Al₆N₅P (R3, no. 146) was studied in DFT-PBEsol, where its computed VBM–CBM gap equals 2.53 eV. ScV₂ (P6/mmm, no. 191) (under biaxial strain of +3% in the (0001) plane) was studied in optPBE-vdW, where its computed VBM–CBM gap equals 0.00 eV. Within DFT (r2SCAN), MgZn₆Se₅Te₂ (R3m, no. 160) (under biaxial strain of +1.6% in the (0001) plane) is found to have a computed VBM–CBM gap of 0.85 eV. When ZrPd2Al (Heusler, Fm-3m) is measured, the band gap is 0 eV (a metal, no gap). Within MS-B86bl, ZrPd₂Al (P6₃/mmc, no. 194) is found to have a computed VBM–CBM gap of 0.00 eV. Within DFT (r2SCAN), Cs2InCl5 (P4/mmm) (-0.5% uniaxial strain along [100]) is found to have a computed VBM–CBM gap of 3.49 eV. Cs₂LiYI₆ (Fm-3m, no. 225) was studied in DFT-PBEsol, where its computed VBM–CBM gap equals 2.90 eV. Within HSE06+D3(BJ), CF4 (C2/c) is found to have a computed VBM–CBM gap of 11.61 eV. La4Bi3Te (P2/c) was studied in r2SCAN+SOC, where its computed VBM–CBM gap equals 0.00 eV. Within DFT-PBEsol, Cd2Zn2Hg2S3Se3 (P1) (P1 order with 50% unlike pairs) is found to have a computed VBM–CBM gap of 0.17 eV. HfTaSe₄ (P-3m1, no. 164) (under biaxial strain of +1.5% in the (0001) plane) was studied in DFT (LDA), where its computed VBM–CBM gap equals 0.00 eV. Within AK13, In₃Ga₅Se₅S₃ (P3m1, no. 156) (P = 0.5 GPa) is found to have a computed VBM–CBM gap of 1.95 eV. Within hybrid DFT (HSE06), Cu3NbTe4 (I-42m) is found to have a computed VBM–CBM gap of 0.48 eV. CsCdCO₃F (P-6m2, no. 187) was studied in DFT (r2SCAN), where its computed VBM–CBM gap equals 2.06 eV. BaSr₂Ti₃O₉ (P4/mmm, no. 123) (under biaxial strain of +0.5% in the (100) plane) was studied in hybrid DFT (HSE06), where its computed VBM–CBM gap equals 3.15 eV. Within revTPSS, La2TiN2S2 (I4/mmm) is found to have a computed VBM–CBM gap of 0.41 eV. Ni₂CuIn₅ (Imm2, no. 44) (P = 12 GPa) was studied in hybrid DFT (HSE06), where its computed VBM–CBM gap equals 0.00 eV.